Computed values

[RPBE//rev-vdW-DF2] Ni(CH2CHCH2)Cp adsorbed on Ni-terminated δ-Ni2Si(100) (axes b < a < c) precovered with 2.9 N(CH3)2 per nm², simulation cell of 1.05 nm² in the surface plane (remark: the same calculation in rev-vdW-DF2 missed its lab check on clean surfaces): formation energy (against Ni(CH2CHCH2)Cp(g)) = 1.49 eV
[RPBE//rev-vdW-DF2] SiI3 adsorbed on tetragonal MoSi2(110) with mixed Mo/Si termination (remark: the same calculation in rev-vdW-DF2 missed its lab check): formation energy (against HI(g), SiH4(g) and H2(g)) = -3.35 eV
[DFT (r2SCAN)] V_O near the a-Y2O3/a-SiO2 interface, 3.7 Å into the amorphous Y2O3 from interface 1, site bonded to 3 Y, E_F at the VBM of amorphous Y2O3, vs. O2 molecules (remark: one site in one model; not checked against measurements): formation energy (charge +1) = 3.04 eV, formation energy (charge 0) = 6.37 eV
[HISS] H_i point defect near the interface of a-HfO2 on a-SiO2, 4.0 Å inside a-HfO2 from interface 1, coordinated by 1 O (q = +2) or 3 Hf (q = -1), E_F = E_V of a-HfO2, H2 molecule reference (remark: one site in one model; its depth differs with its charge; not checked against measurements): formation energy (charge -1) = 5.44 eV
[rev-vdW-DF2] adsorbed PFO on Rh(100) (remark: this method missed its lab check): formation energy (against H2O(g), PH3(g), HF(g) and H2(g)) = -2.94 eV
[DFT (r2SCAN)] interstitial H near the interface of non-crystalline SiO2 on β-Ga2O3(-201), 0.1 Å into the β-Ga2O3 from interface 2, bonded to 1 O at charge +1, bonded to 1 Ga at charge -1, Fermi level at the VBM of β-Ga2O3, against H2 molecules (remark: one site in one model; the H stays a proton, with its electrons on the stack's own atoms; not checked against measurements): formation energy (charge 0) = 1.14 eV
[rev-vdW-DF2] CH2NC adsorbed on η2-CuAl(001) terminated by Al and Cu (axes b < c < a) (remark: this method missed its lab check): formation energy (against CH4(g), NH3(g) and H2(g)) = 3.17 eV
[RPBE//rev-vdW-DF2] atomic H adsorbate on the Si termination of Mo3Si(110) after preadsorption of C to an areal density of 8.9 atoms/nm², simulation cell of 1.35 nm² in the surface plane (remark: the same calculation in rev-vdW-DF2 missed its lab check on clean surfaces; the surface itself rearranges; may include a further rebuilding of the surface): formation energy (against H2(g)) = -0.48 eV, change in adsorption energy from the clean surface (positive if weaker) = -0.55 eV
[RPBE//rev-vdW-DF2] Al(CH3CH(CH2)CH3)Cp adsorbed on Al/Cu-terminated θ-CuAl2(101) (remark: the same calculation in rev-vdW-DF2 missed its lab check): formation energy (against Al(s), CH4(g) and H2(g)) = 9.75 eV
[rev-vdW-DF2] Ni(acac) adsorbed on Al-terminated NiAl(100), acac: acetylacetonate (remark: this method missed its lab check): formation energy (against Ni(s), CH4(g), H2O(g) and H2(g)) = 1.93 eV
[r²SCAN+rVV10//rev-vdW-DF2] CH2 adsorbed on Ru(0001) precovered with 1.3 cod per nm², 1.59 nm² cell, cod: 1,5-cyclooctadiene (remark: the same calculation in rev-vdW-DF2 missed its lab check on clean surfaces): formation energy (against CH4(g) and H2(g)) = 0.46 eV
[rev-vdW-DF2] adsorbed SiICH3 on Si–Ti-terminated C54-TiSi2(131) (lattice constants ordered a < b < c) (remark: this method missed its lab check): formation energy (against CH4(g), SiH4(g), HI(g) and H2(g)) = -1.95 eV
[DFT (r2SCAN)] Ti on Si's site near the interface of SiO2 on Si(001) (model 3), 1.6 Å into the amorphous SiO2 from interface 2, at a site bonded to 4 O, Fermi level at the VBM of Si, against hcp Ti and Si (remark: one site in one model; not checked against measurements): formation energy (charge 0) = -0.67 eV
[hybrid DFT (HSE06)] interstitial O near the interface of amorphous SiO2 on amorphous InGaZnO4 (model 2), 1.1 Å into the amorphous SiO2 from interface 2, bonded to 1 In + 1 O at charge +1, bonded to 3 In at charge -2, Fermi level at the VBM of amorphous InGaZnO4, against O2 molecules (remark: one site in one model; includes a wider rearrangement of the stack; the defect moves or rebonds away from this site; not checked against measurements): formation energy (charge -2) = 4.74 eV
[HISS] interstitial H near the interface of Al2O3 on Ge(001), 0.7 Å into the amorphous Al2O3 from interface 1, the upper (001) face of Ge against Al2O3, bonded to 1 O at charge +1, bonded to 1 O at charge -1, Fermi level at the VBM of Ge, against H2 molecules (remark: one site in one model; its depth differs with its charge; not checked against measurements): formation energy (charge +1) = -2.07 eV
[HSE06+D3(BJ)] interstitial H near the interface of amorphous HfO2 on monolayer WSe2, 4.0 Å into the amorphous HfO2 from interface 1, bonded to 1 O at charge +1, bonded to 2 Hf at charge -1, Fermi level at the VBM of monolayer WSe2, against H2 molecules (remark: one site in one model; not checked against measurements): formation energy (charge +1) = -0.77 eV, formation energy (charge -1) = 1.54 eV
[PBEsol on r²SCAN geometries] ZrC (Fm-3m, #225), neutral Vac_Zr defect (remark: not checked against measurements; a lower resting form isn't counted; the vacancy reconstructs): formation energy (against bulk Zr) = 8.32 eV
[hybrid DFT (HSE06)] interstitial H near the interface of orthorhombic Hf0.5Zr0.5O2(100) on amorphous Al2O3, 3.5 Å into the amorphous Al2O3 from interface 1, bonded to 1 O at charge +1, bonded to 2 Al at charge -1, Fermi level at the VBM of orthorhombic Hf0.5Zr0.5O2, against H2 molecules (remark: one site in one model; not checked against measurements): formation energy (charge 0) = 2.53 eV, formation energy (charge -1) = 5.03 eV
[DFT (r2SCAN)] O_i point defect near the interface of a-Al2O3 on a-SiO2, 2.7 Å into amorphous Al2O3 from interface 1, bonded to 1 Al + 1 Si at charge 0 and to 3 Al at charge -2, E_F at the VBM of amorphous Al2O3, vs O2 molecules (remark: one site in one model; the defect moves or rebonds away from this site; not checked against measurements): formation energy (charge 0) = 1.21 eV
[r²SCAN+rVV10//rev-vdW-DF2] NH2NH adsorbed on Ir(211) precovered with 1.6 acac per nm², 1.82 nm² cell, acac: acetylacetonate (remark: the same calculation in rev-vdW-DF2 missed its lab check on clean surfaces; the layer rearranges into a higher form than its reference, and a lower one may exist; the layer has a lower arrangement that the search missed; the search may have missed a lower arrangement of the layer): formation energy (against NH3(g) and H2(g)) = 0.27 eV
[hybrid DFT (HSE06)] fluorine interstitial (F_i) in a-In-Ga-Zn-O with In:Ga:Zn = 2:2:1, mean over 4 sites with 2 In + 1 Zn around the defect's anion, Fermi level at the conduction band minimum, against ½F2 (remark: a learned potential made the glass; not checked against measurements): formation energy (charge -1) = -3.53 eV
[hybrid DFT (HSE06)] substitutional indium (In_Al) near the interface in an amorphous Al2O3-on-InGaZnO4 stack, both layers amorphous, 4.5 Å into the amorphous Al2O3 from interface 2, at a site bonded to 5 O, Fermi level at the VBM of amorphous InGaZnO4, against tetragonal In and fcc Al (remark: one site in one model; not converged with the cell's size; a hybrid's energy for a metal is a doubtful reference; not checked against measurements): formation energy (charge 0) = 4.22 eV
[HISS] interstitial carbon near the 4H-SiC(0001)/Al2O3 interface, 0.5 Å into the amorphous Al2O3 from interface 2, the C face, (000-1), of 4H-SiC against Al2O3, bonded to 1 C + 3 Si at charge +2, bonded to 2 Al + 1 C + 1 Si at charge -4, Fermi level at the VBM of 4H-SiC, against graphite (remark: one site in one model; includes a wider rearrangement of the stack; involves a charge that breaks a bond of the interface's own; the defect moves or rebonds away from this site; not checked against measurements): formation energy (charge -4) = 12.20 eV
[RPBE//rev-vdW-DF2] adsorbed atomic H on Si-terminated NbSi2(10-12) precovered with SiCl at 3.9 × 10¹⁴ cm⁻², simulation cell of 1.53 nm² in the surface plane (remark: the same calculation in rev-vdW-DF2 missed its lab check on clean surfaces): formation energy (against H2(g)) = 0.04 eV, change in adsorption energy from the clean surface (positive if weaker) = 0.36 eV
[hybrid DFT (HSE06)] H interstitial near the Si(111) interface with Si3N4, depth 0.6 Å in amorphous Si3N4 measured from interface 1, 1 N bonds in the +1 charge state, 1 Si bonds in the -1 charge state, E_F at VBM(Si), chemical potential from isolated H2 (remark: one site in one model; its rebonding leaves an atom further out short of a bond; not checked against measurements): formation energy (charge 0) = 1.60 eV
[optB88-vdW//rev-vdW-DF2] Hf(MeCp)2 adsorbed on Si-terminated HfSi(210) (axes b < c < a) (remark: the same calculation in rev-vdW-DF2 missed its lab check): formation energy (against Hf(s), CH4(g) and H2(g)) = 9.76 eV
[rev-vdW-DF2] atomic H on Al–Co-terminated CoAl(110) in the presence of 6.6 adsorbed CH3 per nm², simulation cell of 0.91 nm² in the surface plane (remark: this method missed its lab check on clean surfaces): formation energy (against H2(g)) = -0.53 eV, change in adsorption energy from the clean surface (positive if weaker) = 0.21 eV
[HISS] O_i point defect near the interface of a-HfO2 on a-InGa3Zn2O8, d = 0.7 Å into a-HfO2 from interface 1, configuration 1 O at q = +2 and 2 Hf + 2 Zn at q = -2, E_F − E_V(a-InGa3Zn2O8) = 0, O2-molecule chemical potential (remark: one site in one model; includes a wider rearrangement of the stack; not converged with the cell's size; not checked against measurements): formation energy (charge 0) = 0.51 eV
[hybrid DFT (HSE06)] interstitial hydrogen near the interfaces of SiO2 with the two polar faces of Al0.25Ga0.75N, 0.0 Å into the amorphous SiO2 from interface 2, the N face, (000-1), of Al0.25Ga0.75N against SiO2, bonded to 1 O at charge +1, bonded to 1 N at charge -1, Fermi level at the VBM of Al0.25Ga0.75N, against H2 molecules (remark: one site in one model; the H stays a proton, with its electrons on the stack's own atoms; not checked against measurements): formation energy (charge 0) = 0.74 eV, formation energy (charge -1) = 3.75 eV
[HISS] Hf on Al's site near the interface of amorphous HfO2 on amorphous Al2O3, 5.1 Å into the amorphous Al2O3 from interface 1, at a site bonded to 5 O, Fermi level at the VBM of amorphous HfO2, against hcp Hf and fcc Al (remark: one site in one model; a hybrid's energy for a metal is a doubtful reference; not checked against measurements): formation energy (charge +1) = -5.25 eV
[rev-vdW-DF2] atomic Al adsorbed on Al-terminated γ-TiAl(110) precovered with 15.3 Al per nm², simulation cell of 1.37 nm² in the surface plane (remark: this method missed its lab check on clean surfaces): formation energy (against Al(s)) = -0.07 eV, change in adsorption energy from the clean surface (positive if weaker) = -0.30 eV
[HISS] O_i point defect near the interface of a-HfO2 on a-InGaZn4O7, 0.5 Å into the amorphous InGaZn4O7 from interface 1, bonded to 1 Ga + 1 In + 2 Zn at charge 0, bonded to 1 Ga + 1 In + 2 Zn at charge -2, Fermi level at the VBM of amorphous InGaZn4O7, against O2 molecules (remark: one site in one model; includes a wider rearrangement of the stack; the defect moves or rebonds away from this site; not checked against measurements): formation energy (charge 0) = 0.36 eV, formation energy (charge -1) = 3.25 eV, formation energy (charge -2) = 5.36 eV